We ran PBEsol ΔSCF on HSE06 geometries on an In atom (bonded to 4 O at 1.99 to 2.42 Å and 1 N at 2.17 Å; bonded to the added N; 0.5 Å into the amorphous SiO2 from the interface) at an O vacancy with added N (charge -1; at the interface) in a stack of amorphous SiO2 on an amorphous InGaZnO4 substrate (remark: atoms' shifts narrowly missed their lab check; one small model of the interface; includes a wider rearrangement of the stack; includes this model's interface dipole) and found that its core-level In 3d binding-energy shift (relative to the mean line inside the amorphous InGaZnO4 without the defect) is 0.27 eV, its initial-state part of the In 3d shift (relative to the mean line inside the amorphous InGaZnO4 without the defect) is 0.07 eV and its final-state (screening) part of the In 3d shift (relative to the mean line inside the amorphous InGaZnO4 without the defect) is 0.20 eV.
We ran DD-PBE0 on HSE06 geometries on Si replacing P (Si(P)) in zinc blende GaP (F-43m, no. 216) (charge 0, spin 1/2, about Cs symmetry, nucleus: Ga with 1 Si at 2.36 Å and 3 P at 2.36 to 2.38 Å, 2.36 Å from the atom with the most spin) (remark: probably depends on the cell's size; sensitive to the k-mesh) and found that its net spin on the atom (in its Voronoi cell) is 0.001 electrons.
We ran PBEsol on r²SCAN geometries on vacancy-mediated Nb diffusion in Ti5Si3 (P63/mcm, no. 193) (on the Ti sublattice, in a pair with one Ti vacancy) (remark: the same calculation in r2SCAN missed its lab check) and found that its activation energy of diffusion at a fixed vacancy concentration is 3.05 eV.
We ran r²SCAN+rVV10 on Be and Hf co-doped wurtzite GaN (4.17% and 4.17% of cation sites, respectively) (no applied stress, one quasirandom Ga44Be2Hf2N48 supercell, single-domain homogeneous reversal by way of the h-BN-type structure) (remark: this method missed its lab check; real films switch at far lower fields) and found that its intrinsic coercive field from the path's steepest slope (forward) is 34.9 MV/cm and its intrinsic coercive field from the path's steepest slope (backward) is 34.2 MV/cm.
When an O atom (neighbours Ga at 1.90 Å (which has 4 O), Zn at 1.97 Å (4 O), Zn at 2.02 Å (4 O), Zn at 2.09 Å (4 O); 1.88 Å from the defect) at an O vacancy (charge +2; the missing O was bonded to 1 Ga and 2 Zn; nearest metals Zn at 1.8 Å, Ga at 2.4 Å, Zn at 2.5 Å, Zn at 2.7 Å and Ga at 2.8 Å) in amorphous In-Ga-Zn oxide (In:Ga:Zn = 1:3:6) is calculated with LAK on r²SCAN geometries (remark: such values missed their lab check; a learned potential made the glass; includes a lasting rearrangement of the glass; the sign means little, as η is near 1), the quadrupole coupling C_Q of ¹⁷O is -2.61 MHz and the field-gradient asymmetry η is 0.90.
When the reaction (Cp)* → cyclo[CCHCHCHCH]* + H* on Ir(211) precovered with 5.5 O per nm² (periodic surface cell of 1.09 square nanometres) is calculated with rev-vdW-DF2, the C-H distance in the transition state (breaking bond) is 1.61 Å, the magnitude of the transition state's imaginary frequency (rigid slab) is 725 cm-1, the net Bader charge on the adsorbate in the transition state is -0.06 e and the zero-point correction to the forward barrier is -0.19 eV.
We ran r²SCAN+rVV10 on OH/H-terminated GaN(10-10) (OH on every top Ga, H on every top N) with 1.0 OH nm⁻² exchanged for Br (in-plane supercell area: 0.99 nm2) and found that its number of broken back bonds in the cell is 0.
When a C atom (bonded to H and 2 C; C-C 1.36 to 1.48 Å) of intact adsorbed Pt(MeCp)Me3 on bare Ge(100) p(2×2) surface with tilted dimers (surface concentration Γ = 0.78 nm⁻²) is calculated with r²SCAN on r²SCAN+rVV10 geometries (remark: partly dissociated, with a bond stretched by over 18%; at best metastable, as a reacted form is lower), the Bader charge of C (ground state) is 0.00 e.
We ran HSE06 on r²SCAN geometries on an O atom (bonded to 2 In and 2 Ga; 3.32 Å from the defect) at interstitial H (charge -1; as H on metal; nearest metals In at 1.9 Å, In at 1.9 Å, In at 2.4 Å, In at 3.1 Å and In at 3.2 Å) in a-InGaO (In:Ga = 3:1) (remark: such values missed their lab check; a learned potential made the glass; usually not the lowest form at this charge) and found that its quadrupole coupling C_Q of ¹⁷O is -3.38 MHz.
We ran r²SCAN on K on Ta's site in TaC (Fm-3m) (rich limits set by the pure elements or spontaneous vacancies, ignoring other compounds) (remark: not checked against measurements) and found that its solution energy (Ta-rich, K from bulk K) is 5.75 eV and its solution energy (C-rich, K from bulk K) is 5.12 eV.
When the band of the bend of OH bonded to two Hf (mixed with the bend of CH bonded to two C and Ru; the 2nd highest in wavenumber of 4 such; one mode per cell) at the reacting site after the step O-H* + RuCp2 → O-Ru(C5H5)* + CpH on HfO2(-111) (monoclinic, hydroxylated, terminal OH 2.3/nm², bridging OH 2.3/nm²) (slab model with a cell area of 1.3 nm²) is calculated with GGA-PBEsol (remark: not checked against measurements; the product may have lower forms), the infrared intensity (per cell, field normal to the surface) is 15 km/mol.
When gaseous AlHFCl (name: chlorofluorohydridoaluminium) is calculated with G0W0@ωB97X-D3(BJ)//ωB97X-D3(BJ) (remark: not checked against measurements), the binding energy of occupied level 8 (counted from the highest, with levels of like energy grouped) is 36.6 eV.
We ran HSE on Ca on Zr's site next to a vacancy of O in monoclinic ZrO2 (P21/c) (charge +1, spin 1/2, on the O site with 3 Zr at a mean 2.09 Å, about C1 symmetry, nucleus: O with 2 Zr at 2.15 to 2.25 Å and 1 Ca at 2.27 Å, with the most spin) (remark: this charge is never the stable one) and found that its net p spin on the atom (in its PAW sphere) is 0.667 electrons.
We ran LAK on r²SCAN geometries on an In atom (bonded to 6 O; 3.43 Å from the defect) at interstitial H (charge +1; as a hydroxyl; nearest metals Ga at 2.5 Å, In at 2.6 Å, Ga at 2.6 Å, In at 2.7 Å and In at 2.8 Å) in amorphous indium gallium zinc oxide with an atomic ratio of In:Ga:Zn = 3:2:1 (remark: such values missed their lab check, which had only other elements; a learned potential made the glass) and found that its quadrupole coupling C_Q of ¹¹⁵In is 224 MHz.
We ran r²SCAN+rVV10 on the band of the rock of CH3 bonded to N (the lower in wavenumber of 2 such; one mode per cell) at the reacting site after the step (O)2Hf(NEtMe)2* + H2O → (O)2Hf(NEtMe)(OH)* + HNEtMe (earlier: Hf(NEtMe)4 binds at O-H and loses NEtMe as HNEtMe, then the grafted group loses NEtMe as HNEtMe to another O-H) on amorphous SiO2 with 4.1 OH/nm² (slab model with a cell area of 1.5 nm²) (remark: not checked against measurements; one small patch, and a learned potential made the glass; the product may have lower forms) and found that its infrared intensity (per cell, field normal to the surface) is 0.1 km/mol.
When the surface step BH3* + Cl* → BH2* + HCl* on the (110) face of tungsten is calculated with optB88-vdW//rev-vdW-DF2 (remark: the same calculation in rev-vdW-DF2 missed its lab check), the activation barrier from the separately adsorbed reactants is 2.31 eV.
We ran RPBE//r²SCAN+rVV10 on the reaction O-H* + SiH2Cl2 → O-SiH2Cl* + HCl (first ligand exchange) on chlorinated α-Al2O3(0001), 5.1 Cl (terminal) and 5.1 OH (bridging) per square nanometre (computational cell spanning 1.37 nm^2) (remark: r2SCAN+rVV10 missed its lab check on barriers) and found that its activation barrier (from the adsorbed state) is 2.80 eV, its transition-state energy (relative to the separated reactants) is 3.26 eV, its reverse barrier (largest rise from a minimum to a saddle) is 0.45 eV and its overall barrier (largest rise from any state to a later one, desorption included) is 3.26 eV.
We ran one-shot HSE06 on r²SCAN+rVV10 orbitals and geometries on an unsupported (-111) nanosheet comprising 6 cationic layers of m-Hf0.5Zr0.5O2 (P21/c) (Hf and Zr in alternate planes, with 2 H2O taken up on each face, doped with 2 Gd for Hf and 1 O vacancy per 44 Å² cell, dopants in the outermost cation layer at the face with the higher vacuum level before doping) (remark: not checked against measurements; sensitive to the arrangement of H; the k-mesh can miss a band edge; 4f levels left out) and found that its ionisation energy (face with the higher vacuum level before doping) is 5.84 eV, its ionisation energy (face with the lower vacuum level before doping) is 7.31 eV, its electron affinity (face with the higher vacuum level before doping) is 0.75 eV, its electron affinity (face with the lower vacuum level before doping) is 2.23 eV and its calculated band gap (counting any surface states) is 5.08 eV.
We ran PBEsol on r²SCAN+rVV10 geometries on Ruddlesden-Popper Ba4Hf3O10 ((001) film at +2% biaxial strain, space group I4/mmm, the ideal Ruddlesden-Popper cell's axes a ≤ b) (remark: not checked against measurements; functionals give different space groups) and found that its mean Born effective charge of Ba along a is 2.64 e, its mean Born effective charge of Ba along b is 2.64 e, its mean Born effective charge of Ba along c is 2.89 e, its mean Born effective charge of Hf along a is 5.68 e, its mean Born effective charge of Hf along b is 5.68 e and its mean Born effective charge of Hf along c is 5.68 e.
When Hf0.5Zr0.5O2:Pr (6.25 cat%) in the monoclinic P21/c phase with compensating V_O on 1.56% of sites (relaxed lattice parameters and positions (zero stress), one Hf15Zr15Pr2O63 SQS, no configurational averaging) is calculated with DFT-LDA (remark: not checked against measurements), the shortest edge of the pseudocubic cell is 5.102 Å, the middle edge of the pseudocubic cell is 5.188 Å and the longest edge of the pseudocubic cell is 5.254 Å.
We ran r²SCAN on an O vacancy near the interface of SiO2 on Si-strained Si0.75Ge0.25(110) (layer: amorphous SiO2, distance from interface 1: 2.4 Å, bonded atoms: 2 Si) (remark: one site in one model; one charge is only metastable; not converged with the cell's size; the same calculation in HSE06 missed its lab check) and found that its transition level above valence band of Si0.75Ge0.25 (+2/+1) is -0.16 eV and its transition level above valence band of Si0.75Ge0.25 (+2/0) is -1.49 eV.
When an O atom (bonded to 3 In and 1 Zn; 3.89 Å from the defect) at interstitial H (charge -1; as a hydroxyl; nearest metals Zn at 2.2 Å, In at 2.4 Å, In at 2.6 Å, Zn at 2.7 Å and Zn at 2.8 Å) in amorphous indium gallium zinc oxide with an atomic ratio of In:Ga:Zn = 2:1:3 is calculated with LAK on r²SCAN geometries (remark: such values missed their lab check; a learned potential made the glass; it may ionize in a larger cell; metals trap two of the electrons, and in HSE06 such forms are almost never as stable as charge +1), the quadrupole coupling C_Q of ¹⁷O is 2.27 MHz.
When interstitial N next to a vacancy of Si in LaSi2 (I41/amd) (in a hole beside the vacant site) is calculated with PBEsol + defect scattering theory (remark: not checked against measurements), the residual resistivity in the dilute limit (averaged over directions) is 29.1 μΩ cm per at.%.
When a vacancy–Sn defect pair (Vac(In)–Sn(In)) in bixbyite In2O3 (6-fold O-coordinated In site (mean distance 2.18 Å) and 6-fold O-coordinated In site (mean distance 2.19 Å), total magnetic moment 2 μB for q = +2 and 1 μB for q = +1) is calculated with HISS (remark: such barriers missed their lab check, and real ones can be far lower), the classical capture barrier from the configuration-coordinate curves (electron capture at charge +2) is 0.27 eV and the Marcus capture barrier (electron capture at charge +2) is 0.29 eV.
We ran r²SCAN+rVV10 on wurtzite ZnO doped with Sc (8.33% of cation sites), charge-compensated by cation vacancies (4.17% of cation sites) (single-domain, fully relaxed Zn42Sc4O48 supercell, one special quasi-random structure) (remark: this method missed its lab check; functionals disagree widely) and found that its piezoelectric constant d33 is 24.4 pm/V and its piezoelectric constant d33,f of a clamped film (along c) is 11.76 pm/V.
We ran LAK with a full core hole on r²SCAN geometries on the mean spectrum of 8 random O atoms in a-InZnO (In:Zn = 2:1) (defect-free quenched configuration #7, spectral broadening 1 eV, measured ZnO peak used as the energy calibration standard) (remark: not checked against measurements; a learned potential made the glass) and found that its peak cross-section of the O K-edge absorption (1st of 2 peaks) is 0.92 Mb and its peak cross-section of the O K-edge absorption (2nd of 2 peaks) is 0.74 Mb.
We ran TASK on P substituting for Si, plus added H, near the SiO2/Si(001) interface in structural model 3 (Si side of interface 1, d = 7.7 Å) (remark: one site in one model; one charge is only metastable; the passivant doesn't stay bonded at the defect; the same calculation in HSE06 missed its lab check) and found that its transition level above valence band of Si (+1/0) is -0.02 eV.
We ran r²SCAN on I replacing Se (I(Se)) in Zn3MgSe4 (P-43m, no. 215) (ordered phase of the alloy) and found that its Bader charge of the I atom (defect charge +1) is -0.56 e.
We ran ωB97X-D3(BJ) on the TS of the protolysis MoO2Br2(g) + CH3SH(g) → MoO2(CH3S)Br(g) + HBr(g) (on the singlet surface) and found that its H-Br distance (forming bond) is 1.56 Å and its H-Br Mayer bond order (forming bond) is 0.65.
We ran r²SCAN on r²SCAN+rVV10 geometries on an Al atom (bonded to 3 C, and to O of the surface) of intact adsorbed AlEt3 on clean anatase-TiO2(101) slab (surface concentration Γ = 0.86 nm⁻²) (remark: at best metastable, as a reacted form is lower) and found that its Bader charge of Al (ground state) is 2.31 e, its Bader charge of Al (with the core hole, counting its charge) is 2.40 e and its adsorbate's gain of Bader electrons with the core hole (which overstates the charge transfer) is 0.24.
When the reaction Hf(NH3)Cl3* → HfCl3* + NH3* on Hf/N-terminated HfN(100) is calculated with r²SCAN+rVV10//rev-vdW-DF2 (remark: the same calculation in rev-vdW-DF2 missed its lab check), the activation barrier from the adsorbed reactant is 0.61 eV.
We ran HSE on O_i point defect near the interface of a-HfO2 on a-InGaZn4O7 (d = 0.3 Å from interface 2 into the a-HfO2, bonded to 1 O (charge +2), bonded to 1 Hf, 1 In and 1 Zn (charge -2)) (remark: one site in one model; includes a wider rearrangement of the stack; the defect moves or rebonds away from this site; not converged with the cell's size; its depth differs with its charge; this method missed its lab check) and found that its effective correlation energy U (charge +1) is 0.97 eV and its effective correlation energy U (charge 0) is 0.66 eV.